Computed values

r²SCAN+rVV10//rev-vdW-DF2 gives the surface reaction RuH* → Ru* + H* on the Al/Ru-terminated RuAl(110) surface (remark: the same calculation in rev-vdW-DF2 missed its lab check; the slab's lower magnetic state isn't used) an activation barrier from the adsorbed reactant of 0.04 eV.
r²SCAN+rVV10//rev-vdW-DF2 gives the dissociation step H2(a) → 2 H(a) over Ru(0001) with an adlayer of 6.9 CH3 per nm² (surface cell area 1.02 nm²) (remark: the same calculation in rev-vdW-DF2 missed its lab check on clean surfaces' barriers) an activation barrier from the adsorbed reactant of 0.00 eV, a reverse activation barrier from the separately adsorbed products of 0.45 eV, an energy of the transition state relative to the gas-phase reactant of -0.53 eV and an energy of the transition state less that on the clean surface, both relative to the gas of 0.14 eV.
RPBE//rev-vdW-DF2 predicts that the reaction Ni(dmap)2* → Ni(CH3N(CH3)CHCH(CH3)O)(dmap)* + H* on Ni/Si-terminated NiSi(111) precovered with 1.3 dmap per nm² (1.54 nm² cell, dmap: 1-dimethylamino-2-propoxide) (remark: further bonds break past the saddle) has an activation barrier from the adsorbed reactant of 1.88 eV and an energy of the transition state relative to the gas-phase reactant of -0.29 eV.
RPBE//rev-vdW-DF2 gives splitting of CC(O)CO* into co-products CCO* and CO* on the (100) face of iridium an activation barrier from the adsorbed reactant of 0.15 eV.
r²SCAN+rVV10//rev-vdW-DF2 gives NHN* → NH* + N* on Pt(111) (remark: the same calculation in rev-vdW-DF2 missed its lab check) an activation barrier from the adsorbed reactant of 1.79 eV.
RPBE//rev-vdW-DF2 gives the carbon-depositing step CCC* → C2* + C* on the (111) face of nickel (remark: the surface itself rearranges) an activation barrier from the adsorbed reactant of 1.58 eV.
RPBE//rev-vdW-DF2 gives the elementary step CH2CH* → CH2C* + H* on the Al/Cu-terminated θ-CuAl2(101) surface (remark: the surface itself rearranges) an activation barrier from the adsorbed reactant of 1.62 eV.
r²SCAN+rVV10//rev-vdW-DF2 gives the reaction Ni(CH2CHCH2)(Cp)* → Ni(CH2CHCH)(Cp)* + H* on Ni-terminated δ-Ni2Si(100) (axes b < a < c) precovered with 13.4 Si per nm² (1.05 nm² cell) (remark: the same calculation in rev-vdW-DF2 missed its lab check on clean surfaces' barriers; the surface itself rearranges) an activation barrier from the adsorbed reactant of 1.51 eV and an energy of the transition state relative to the gas-phase reactant of -1.08 eV.
rev-vdW-DF2 gives splitting of Rh(CH2CHCH2)(CO)2* into co-products Rh(CO)2* and CH2CHCH2* on the (100) face of rhodium (remark: this method missed its lab check; it probably has a faster way to split) an activation barrier from the adsorbed reactant of 0.24 eV and an energy of the transition state relative to the gas-phase reactant of -3.49 eV.
rev-vdW-DF2 predicts that the reaction HN(CH3)2* → CH3NHCH2* + H* on Co/Si-terminated CoSi2(110) (remark: this method missed its lab check) has an activation barrier from the adsorbed reactant of 0.97 eV and an energy of the transition state relative to the gas-phase reactant of -0.28 eV.
rev-vdW-DF2 gives the reaction Mo(NH3)P(PF3)3* → Mo(NH3)P(PF3)2* + PF3* on Mo/N-terminated β-Mo2N(001) (remark: this method missed its lab check) an activation barrier from the adsorbed reactant of 0.92 eV.
rev-vdW-DF2 predicts that the dissociation of adsorbed Mo(N(CH3)2)4 into adsorbed Mo(N(CH3)2)3 and adsorbed N(CH3)2 on Mo(321) carrying 5.4 Si atoms per nm² (surface cell area 1.67 nm²) (remark: this method missed its lab check on clean surfaces' barriers; the barrier may be too high, as the path starts above the reactants' lowest state; only an estimate, as no saddle converged) has an activation barrier from the adsorbed reactant of 0.78 eV and an energy of the transition state relative to the gas-phase reactant of -0.50 eV.
RPBE//rev-vdW-DF2 gives the reaction CH3C(CH)CH2* → CH3CCH2* + CH* on Al/Cu-terminated η2-CuAl(001) (axes b < c < a) an activation barrier from the adsorbed reactant of 2.53 eV.
rev-vdW-DF2 predicts that the reaction TiF4* → TiF3* + F* on Al-terminated γ-TiAl(110) precovered with 8.8 CH3 per nm² (surface cell area 1.37 nm²) (remark: this method missed its lab check on clean surfaces' barriers; the surface itself rearranges; the layer rearranges into a higher form than its reference, and a lower one may exist; the layer has a lower arrangement that the search missed; the barrier may be too high, as the path starts above the reactants' lowest state; the search may have missed a lower arrangement of the layer; may include a further rebuilding of the surface; the layer is metastable) has an activation barrier from the adsorbed reactant of 1.46 eV.
rev-vdW-DF2 predicts that the decomposition of Ti(CH3)2* into Ti(CH2)(CH3)* and H* over Si/Ti-terminated TiSi2(131) in the C54 phase (lattice constants ordered a < b < c) (remark: this method missed its lab check; the barrier may be too low, as DFT didn't follow the whole path) has an activation barrier from the adsorbed reactant of 1.00 eV.
rev-vdW-DF2 predicts that the reaction AlH3(N(CH3)3)* → AlH3* + N(CH3)3* on Al-terminated Al3Ti(110) precovered with 10.0 Cl per nm² (surface cell area 1.4 nm²) (remark: this method missed its lab check on clean surfaces' barriers; the surface itself rearranges; an adsorbed state may be short-lived; it may split as it lands; the layer has a lower arrangement that the search missed; the barrier may be too high, as the path starts above the reactants' lowest state; the saddle has no imaginary mode on a rigid slab; the layer rearranges into a higher form than its reference, and a lower one may exist; may include a further rebuilding of the surface) has an activation barrier from the adsorbed reactant of 1.97 eV.
r²SCAN+rVV10//rev-vdW-DF2 predicts that the reaction Ta(CH3O)5(NH3)* → Ta(CH3OH)(CH3O)4(NH2)* on N-terminated ε-TaN(10-11) (remark: the same calculation in rev-vdW-DF2 missed its lab check; the barrier may be too low, as DFT didn't follow the whole path; a much lower path may exist) has an activation barrier from the adsorbed reactant of 1.87 eV.
r²SCAN+rVV10//rev-vdW-DF2 predicts that HfNI2* → HfI2* + N* on the Hf/N-terminated HfN(100) surface (remark: the same calculation in rev-vdW-DF2 missed its lab check) has an activation barrier from the adsorbed reactant of 3.13 eV.
r²SCAN+rVV10//rev-vdW-DF2 predicts that the reaction CoCp(CO)2* → CoCp(CO)* + CO* on Co/Si-terminated CoSi(100) precovered with 15.4 H per nm² (surface cell area 1.56 nm²) (remark: the same calculation in rev-vdW-DF2 missed its lab check on clean surfaces' barriers; the barrier may be too high, as the path starts above the reactants' lowest state; the slab's lower magnetic state isn't used) has an activation barrier from the adsorbed reactant of 0.71 eV, an energy of the transition state relative to the gas-phase reactant of -0.96 eV and an energy of the transition state less that on the clean surface, both relative to the gas of 1.21 eV.
optB88-vdW//rev-vdW-DF2 predicts that the elementary step *SiH3CH3 → *SiH2CH3 + *H on tetragonal-phase MoSi2(110) with mixed Mo/Si termination (remark: the same calculation in rev-vdW-DF2 missed its lab check; an earlier saddle may be higher) has an activation barrier from the adsorbed reactant of 0.01 eV and an energy of the transition state relative to the gas-phase reactant of -1.20 eV.
optB88-vdW//rev-vdW-DF2 gives the H-elimination step cyclo[CH(SiH)CHCHCHCH]* → cyclo[CH(Si)CHCHCHCH]* + H* on a Ti5Si3(0001) slab with Si/Ti termination (remark: the same calculation in rev-vdW-DF2 missed its lab check; the program warned about an electronic state; the barrier may be too low, as DFT didn't follow the whole path; the barrier may be far too high, as the path may not begin at the reactant's lowest pose) an activation barrier from the adsorbed reactant of 0.66 eV.
rev-vdW-DF2 gives the reaction CHC* → C2* + H* on Al-terminated Ni2Al3(10-11) (remark: this method missed its lab check) an activation barrier from the adsorbed reactant of 1.04 eV.
optB88-vdW//rev-vdW-DF2 predicts that the surface reaction SiH2Cl2* → SiH2Cl* + Cl* over PtSi(011), Si-terminated, axes b < a < c, with a preadsorbed Si density of 15.8 per nm² (surface cell area 1.58 nm²) (remark: the same calculation in rev-vdW-DF2 missed its lab check on clean surfaces' barriers; the search may have missed a lower arrangement of the layer) has an activation barrier from the adsorbed reactant of 0.56 eV and an energy of the transition state relative to the gas-phase reactant of 0.05 eV.
optB88-vdW//rev-vdW-DF2 predicts that the reaction cyclo[CH2CH2CHCHCH]* → CpH* + H* on Al-terminated NiAl(100) (remark: the same calculation in rev-vdW-DF2 missed its lab check; the barrier may be too low, as DFT didn't follow the whole path) has an activation barrier from the adsorbed reactant of 0.84 eV.
r²SCAN+rVV10//rev-vdW-DF2 predicts that SiCl4* dissociation to SiCl3* + Cl* over Si-precovered, Si-terminated NiSi2(111) (15.6 adatoms/nm²) (surface cell area 1.15 nm²) (remark: the same calculation in rev-vdW-DF2 missed its lab check on clean surfaces' barriers) has an activation barrier from the adsorbed reactant of 0.67 eV, an energy of the transition state relative to the gas-phase reactant of 0.30 eV and an energy of the transition state less that on the clean surface, both relative to the gas of -0.07 eV.
RPBE//rev-vdW-DF2 predicts that Cl transfer to the surface (SiH2Cl2* → SiH2Cl* + Cl*) on the Si-terminated TaSi2(10-12) slab with a preadsorbed Br layer of 7.9 atoms nm⁻² (surface cell area 1.53 nm²) (remark: the surface itself rearranges; an adsorbed state may be short-lived; it may split as it lands; the layer has a lower arrangement that the search missed; the layer rearranges into a higher form than its reference, and a lower one may exist; may include a further rebuilding of the surface; only an estimate, as no saddle converged; the reactant is unbound in this method, so this means little) has an activation barrier from the adsorbed reactant of 3.49 eV.
r²SCAN+rVV10//rev-vdW-DF2 gives the reaction SiH2I2* → SiH2I* + I* on Si-terminated MnP-type RhSi(011) (axes b < a < c) precovered with 4.4 CH2CHCH2 per nm² (surface cell area 1.58 nm²) (remark: the same calculation in rev-vdW-DF2 missed its lab check on clean surfaces' barriers; the layer rearranges into a higher form than its reference, and a lower one may exist; a lower path may have been missed; the saddle is mainly another motion than the bond's breaking) an activation barrier from the adsorbed reactant of 1.88 eV, a reverse activation barrier from the separately adsorbed products of 2.46 eV and an energy of the transition state relative to the gas-phase reactant of 1.36 eV.
rev-vdW-DF2 predicts that the reaction Sc(N(CH3)2)3* → Sc(N(CH3)2)2* + N(CH3)2* on Sc/Si-terminated ScSi(010) (axes c < a < b) (remark: this method missed its lab check) has an activation barrier from the adsorbed reactant of 0.94 eV and an energy of the transition state relative to the gas-phase reactant of -2.89 eV.
r²SCAN+rVV10//rev-vdW-DF2 predicts that the reaction SiH2SiH2SiH2* → SiH2SiH2* + SiH2* on Si-terminated Mo5Si3(110) (remark: the same calculation in rev-vdW-DF2 missed its lab check; the saddle has no imaginary mode on a rigid slab) has an activation barrier from the adsorbed reactant of 0.76 eV.
RPBE//rev-vdW-DF2 gives CH3C(N)NCH2O* → CH3C(N)NCH2* + O* on Cu(111) an activation barrier from the adsorbed reactant of 0.72 eV.